Computed values

thorium diantimonide (P4/nmm); r2SCAN+rVV10; 400–700 nm absorption cross section per volume of a sphere in water in the small-particle limit 12 μm²/μm³; 700–1350 nm absorption cross section per volume of a sphere in water in the small-particle limit 7.3 μm²/μm³
Sr3AlGe3 (C2/m); r2SCAN; 400–700 nm absorption cross section per volume of a sphere in water in the small-particle limit 12 μm²/μm³; 700–1350 nm absorption cross section per volume of a sphere in water in the small-particle limit 5.2 μm²/μm³
La2ScPd4Ga3 (P-4m2); r2SCAN; 400–700 nm absorption cross section per volume of a sphere in water in the small-particle limit 24 μm²/μm³; 700–1350 nm absorption cross section per volume of a sphere in water in the small-particle limit 5.9 μm²/μm³
MnAl2Si (P63/mmc); r2SCAN; 400–700 nm absorption cross section per volume of a sphere in water in the small-particle limit 6.9 μm²/μm³; 700–1350 nm absorption cross section per volume of a sphere in water in the small-particle limit 6.0 μm²/μm³
In9SnTe6 (I4/m); r2SCAN+rVV10; 400–700 nm absorption cross section per volume of a sphere in water in the small-particle limit 9.4 μm²/μm³; 700–1350 nm absorption cross section per volume of a sphere in water in the small-particle limit 2.2 μm²/μm³
ScHf4Fe5 (P4/mmm); r2SCAN; 400–700 nm absorption cross section per volume of a sphere in water in the small-particle limit 9.5 μm²/μm³; 700–1350 nm absorption cross section per volume of a sphere in water in the small-particle limit 3.4 μm²/μm³
CeNiRu2B2 (Cmmm); r2SCAN; 400–700 nm absorption cross section per volume of a sphere in water in the small-particle limit 11 μm²/μm³; 700–1350 nm absorption cross section per volume of a sphere in water in the small-particle limit 3.4 μm²/μm³
PuPt5 (F-43m); r2SCAN; 400–700 nm absorption cross section per volume of a sphere in water in the small-particle limit 13 μm²/μm³; 700–1350 nm absorption cross section per volume of a sphere in water in the small-particle limit 3.7 μm²/μm³
LaMgRhSn2 (P4/nmm); r2SCAN; 400–700 nm absorption cross section per volume of a sphere in water in the small-particle limit 18 μm²/μm³; 700–1350 nm absorption cross section per volume of a sphere in water in the small-particle limit 6.3 μm²/μm³
MgPd2Au8 (Immm); r2SCAN; 400–700 nm absorption cross section per volume of a sphere in water in the small-particle limit 22 μm²/μm³; 700–1350 nm absorption cross section per volume of a sphere in water in the small-particle limit 5.3 μm²/μm³
CoPd2Cu (R-3m); r2SCAN; 400–700 nm absorption cross section per volume of a sphere in water in the small-particle limit 15 μm²/μm³; 700–1350 nm absorption cross section per volume of a sphere in water in the small-particle limit 3.8 μm²/μm³
Sr2Zn3Ga2 (C2/m); r2SCAN; 400–700 nm absorption cross section per volume of a sphere in water in the small-particle limit 21 μm²/μm³; 700–1350 nm absorption cross section per volume of a sphere in water in the small-particle limit 5.9 μm²/μm³
Ti4CNS2 (P-3m1); r2SCAN; 400–700 nm absorption cross section per volume of a sphere in water in the small-particle limit 22 μm²/μm³; 700–1350 nm absorption cross section per volume of a sphere in water in the small-particle limit 5.8 μm²/μm³
B20 CoSi (P213); r2SCAN; 400–700 nm absorption cross section per volume of a sphere in water in the small-particle limit 11 μm²/μm³; 700–1350 nm absorption cross section per volume of a sphere in water in the small-particle limit 5.2 μm²/μm³
ThTl (Pbcm); r2SCAN; 400–700 nm absorption cross section per volume of a sphere in water in the small-particle limit 17 μm²/μm³; 700–1350 nm absorption cross section per volume of a sphere in water in the small-particle limit 3.9 μm²/μm³
CaAgAu (C2/m); r2SCAN; 400–700 nm absorption cross section per volume of a sphere in water in the small-particle limit 30 μm²/μm³; 700–1350 nm absorption cross section per volume of a sphere in water in the small-particle limit 8.1 μm²/μm³
Y2Zn5Sn (Cmcm); r2SCAN; 400–700 nm absorption cross section per volume of a sphere in water in the small-particle limit 14 μm²/μm³; 700–1350 nm absorption cross section per volume of a sphere in water in the small-particle limit 5.0 μm²/μm³
Ti3TaGa2C2 (P3m1); r2SCAN; 400–700 nm absorption cross section per volume of a sphere in water in the small-particle limit 12 μm²/μm³; 700–1350 nm absorption cross section per volume of a sphere in water in the small-particle limit 5.1 μm²/μm³
LaNi2Zn (R-3m); r2SCAN; 400–700 nm absorption cross section per volume of a sphere in water in the small-particle limit 18 μm²/μm³; 700–1350 nm absorption cross section per volume of a sphere in water in the small-particle limit 5.1 μm²/μm³
PtSi2 (Pnnm); r2SCAN; 400–700 nm absorption cross section per volume of a sphere in water in the small-particle limit 5.9 μm²/μm³; 700–1350 nm absorption cross section per volume of a sphere in water in the small-particle limit 8.2 μm²/μm³
BaSr2MgO (P4/mmm); r2SCAN+rVV10; 400–700 nm absorption cross section per volume of a sphere in water in the small-particle limit 32 μm²/μm³; 700–1350 nm absorption cross section per volume of a sphere in water in the small-particle limit 14 μm²/μm³
Ta4RuRh5 (P-1); r2SCAN; 400–700 nm absorption cross section per volume of a sphere in water in the small-particle limit 8.7 μm²/μm³; 700–1350 nm absorption cross section per volume of a sphere in water in the small-particle limit 3.7 μm²/μm³
W2Ru6B (Fm-3m); r2SCAN; 400–700 nm absorption cross section per volume of a sphere in water in the small-particle limit 7.1 μm²/μm³; 700–1350 nm absorption cross section per volume of a sphere in water in the small-particle limit 2.2 μm²/μm³
AgZn2MnS4 (I-42m); r2SCAN; 400–700 nm absorption cross section per volume of a sphere in water in the small-particle limit 2.8 μm²/μm³; 700–1350 nm absorption cross section per volume of a sphere in water in the small-particle limit 16 μm²/μm³